[RPBE//rev-vdW-DF2] reaction W((CH3)3CN)2(N(CH3)2)2(g) + 2 SiCl4(g) + 5 H2(g) → WSi2(s) + 2 CH3C(CH2)CH3(g) + 2 CH3NCH2(g) + 8 HCl(g) + 2 NH3(g) (remark: this method missed its lab check, putting depositions too far uphill): electronic energy change of the reaction, ΔE = 5.96 eV, Gibbs free energy of reaction at 200 °C and 1 bar partial pressure of each gas = 1.08 eV, Gibbs free energy of reaction at 300 °C and 1 bar partial pressure of each gas = 0.09 eV, Gibbs free energy of reaction at 400 °C and 1 bar partial pressure of each gas = -0.88 eV
[r2SCAN+rVV10//rev-vdW-DF2] the reaction ScCp3(g) + SiH4(g) → ScSi(s) + 3 CpH(g) + 1/2 H2(g) (remark: this method missed its lab check, putting depositions too far uphill): electronic energy change of the reaction, ΔE = 1.68 eV, Gibbs free energy of reaction at 200 °C and 1 bar partial pressure of each gas = 0.60 eV, Gibbs free energy of reaction at 300 °C and 1 bar partial pressure of each gas = 0.36 eV, Gibbs free energy of reaction at 400 °C and 1 bar partial pressure of each gas = 0.13 eV
[r2SCAN+rVV10//rev-vdW-DF2] reaction MoCp2Cl2(g) + 2 AlH3(N(CH3)3)(g) → Mo(s) + 2 AlCl(g) + 2 N(CH3)3(g) + 5/2 CH2CHCCH(g) + 3 H2(g) (remark: this method missed its lab check, putting depositions too far uphill): electronic energy change of the reaction, ΔE = 8.51 eV, Gibbs free energy of reaction at 200 °C and 1 bar partial pressure of each gas = 3.05 eV, Gibbs free energy of reaction at 300 °C and 1 bar partial pressure of each gas = 2.01 eV, Gibbs free energy of reaction at 400 °C and 1 bar partial pressure of each gas = 0.97 eV
[RPBE//rev-vdW-DF2] reaction Ni(Me-amd)2(g) + 15 O3(g) → Ni(s) + 4 CO2(g) + 4 HCN(g) + 15 O2(g) + 7 H2O(g), Me-amd: N,N'-dimethylacetamidinate (remark: this method missed its lab check, putting depositions too far uphill): electronic energy change of the reaction, ΔE = -48.83 eV, Gibbs free energy of reaction at 200 °C and 1 bar partial pressure of each gas = -58.85 eV, Gibbs free energy of reaction at 300 °C and 1 bar partial pressure of each gas = -60.90 eV, Gibbs free energy of reaction at 400 °C and 1 bar partial pressure of each gas = -62.91 eV
[optB88-vdW//rev-vdW-DF2] the reaction Mo((CH3)3CN)2(N(CH3)2)2(g) + 2 SiH3CH3(g) → MoSi2(s) + 2 CH3C(CH2)CH3(g) + 2/3 CH2CCH2(g) + 2 CH3NCH2(g) + 20/3 H2(g) + N2(g) (remark: this method missed its lab check, putting depositions too far uphill): electronic energy change of the reaction, ΔE = 5.29 eV, Gibbs free energy of reaction at 200 °C and 1 bar partial pressure of each gas = -1.76 eV, Gibbs free energy of reaction at 300 °C and 1 bar partial pressure of each gas = -2.99 eV, Gibbs free energy of reaction at 400 °C and 1 bar partial pressure of each gas = -4.22 eV
[r2SCAN+rVV10//rev-vdW-DF2] reaction Ni(CH2CHCH2)Cp(g) + 5 AlH3(N(CH3)3)(g) → NiAl3(s) + AlH2(CH2CHCH2)(g) + AlCp(g) + 5 N(CH3)3(g) + 13/2 H2(g) (remark: this method missed its lab check, putting depositions too far uphill): electronic energy change of the reaction, ΔE = -0.12 eV, Gibbs free energy of reaction at 200 °C and 1 bar partial pressure of each gas = -4.91 eV, Gibbs free energy of reaction at 300 °C and 1 bar partial pressure of each gas = -5.83 eV, Gibbs free energy of reaction at 400 °C and 1 bar partial pressure of each gas = -6.76 eV
[optB88-vdW//rev-vdW-DF2] reaction Ni(EtCp)2(g) + Al(CH3)3(g) + 1/2 H2(g) → NiAl(s) + 2 cyclo[C(CHCH3)CHCHCHCH](g) + 3 CH4(g) (remark: this method missed its lab check, putting depositions too far uphill): electronic energy change of the reaction, ΔE = -1.76 eV, Gibbs free energy of reaction at 200 °C and 1 bar partial pressure of each gas = -3.20 eV, Gibbs free energy of reaction at 300 °C and 1 bar partial pressure of each gas = -3.49 eV, Gibbs free energy of reaction at 400 °C and 1 bar partial pressure of each gas = -3.77 eV
[rev-vdW-DF2] the reaction 0.3617 W(s) + H2O(g) → 0.02128 W17O47(s) + H2(g) (remark: not checked against measurements): electronic energy change of the reaction, ΔE = -0.67 eV, Gibbs free energy of reaction at 200 °C and 1 bar partial pressure of each gas = -0.65 eV, Gibbs free energy of reaction at 300 °C and 1 bar partial pressure of each gas = -0.61 eV, Gibbs free energy of reaction at 400 °C and 1 bar partial pressure of each gas = -0.58 eV
[r2SCAN+rVV10//rev-vdW-DF2] Hf3N4 deposition via 3 HfF4(g) + 6 (CH3)2NNH2(g) → Hf3N4(s) + 6 CH3NCH2(g) + 2 NH3(g) + 12 HF(g) (remark: this method missed its lab check, putting depositions too far uphill): electronic energy change of the reaction, ΔE = 9.09 eV, Gibbs free energy of reaction at 200 °C and 1 bar partial pressure of each gas = 0.89 eV, Gibbs free energy of reaction at 300 °C and 1 bar partial pressure of each gas = -0.61 eV, Gibbs free energy of reaction at 400 °C and 1 bar partial pressure of each gas = -2.13 eV
[RPBE//rev-vdW-DF2] reaction 1/2 [Cu(Me-amd)]2(g) + 5/2 H2O2(g) → Cu(s) + CH3NC(CH3)NCO(g) + 4 H2O(g), Me-amd: N,N'-dimethylacetamidinate (remark: this method missed its lab check, putting depositions too far uphill): electronic energy change of the reaction, ΔE = -7.54 eV, Gibbs free energy of reaction at 200 °C and 1 bar partial pressure of each gas = -9.15 eV, Gibbs free energy of reaction at 300 °C and 1 bar partial pressure of each gas = -9.46 eV, Gibbs free energy of reaction at 400 °C and 1 bar partial pressure of each gas = -9.76 eV
[r2SCAN+rVV10//rev-vdW-DF2] reaction 1/2 [CoCl2]2(g) + Si2Cl6(g) → Co(s) + 2 SiCl4(g) (remark: this method missed its lab check, putting depositions too far uphill): electronic energy change of the reaction, ΔE = -1.92 eV, Gibbs free energy of reaction at 200 °C and 1 bar partial pressure of each gas = -1.98 eV, Gibbs free energy of reaction at 300 °C and 1 bar partial pressure of each gas = -1.99 eV, Gibbs free energy of reaction at 400 °C and 1 bar partial pressure of each gas = -1.99 eV
[rev-vdW-DF2] net deposition reaction WCl5 (g) + 5⁄2 HCOOH (g) -> W (s) + 5⁄2 CO2 (g) + 5 HCl (g) (remark: this method missed its lab check, putting depositions too far uphill): electronic energy change of the reaction, ΔE = 0.74 eV, Gibbs free energy of reaction at 200 °C and 1 bar partial pressure of each gas = -2.04 eV, Gibbs free energy of reaction at 300 °C and 1 bar partial pressure of each gas = -2.53 eV, Gibbs free energy of reaction at 400 °C and 1 bar partial pressure of each gas = -3.01 eV
[RPBE//rev-vdW-DF2] the reaction ZrCl4(g) + 4 SiH3N(CH3)2(g) → ZrSi2(s) + 4 CH3NCH2(g) + 2 SiCl2(g) + 8 H2(g) (remark: this method missed its lab check, putting depositions too far uphill): electronic energy change of the reaction, ΔE = 8.19 eV, Gibbs free energy of reaction at 200 °C and 1 bar partial pressure of each gas = 1.77 eV, Gibbs free energy of reaction at 300 °C and 1 bar partial pressure of each gas = 0.65 eV, Gibbs free energy of reaction at 400 °C and 1 bar partial pressure of each gas = -0.49 eV
[r2SCAN+rVV10//rev-vdW-DF2] reaction Ir(cod)Cp(g) + 67/4 O2(g) → Ir(s) + 12 CO2(g) + CO(g) + 17/2 H2O(g), cod: 1,5-cyclooctadiene (remark: this method missed its lab check, putting depositions too far uphill): electronic energy change of the reaction, ΔE = -68.30 eV, Gibbs free energy of reaction at 200 °C and 1 bar partial pressure of each gas = -70.52 eV, Gibbs free energy of reaction at 300 °C and 1 bar partial pressure of each gas = -71.05 eV, Gibbs free energy of reaction at 400 °C and 1 bar partial pressure of each gas = -71.59 eV
[rev-vdW-DF2] reaction CoCp2(g) + 2 SiH4(g) → CoSi2(s) + 2 CpH(g) + 3 H2(g) (remark: this method missed its lab check, putting depositions too far uphill): electronic energy change of the reaction, ΔE = -2.17 eV, Gibbs free energy of reaction at 200 °C and 1 bar partial pressure of each gas = -3.16 eV, Gibbs free energy of reaction at 300 °C and 1 bar partial pressure of each gas = -3.38 eV, Gibbs free energy of reaction at 400 °C and 1 bar partial pressure of each gas = -3.59 eV
[optB88-vdW//rev-vdW-DF2] reaction 19/7 Mo5Si3(s) + Mo((CH3)3CN)2(N(CH3)2)2(g) → 18/7 MoSi2(s) + Si3N4(s) + 12 MoC(s) + 15 H2(g) (remark: this method missed its lab check, putting depositions too far uphill): electronic energy change of the reaction, ΔE = -3.96 eV, Gibbs free energy of reaction at 200 °C and 1 bar partial pressure of each gas = -14.14 eV, Gibbs free energy of reaction at 300 °C and 1 bar partial pressure of each gas = -15.53 eV, Gibbs free energy of reaction at 400 °C and 1 bar partial pressure of each gas = -16.98 eV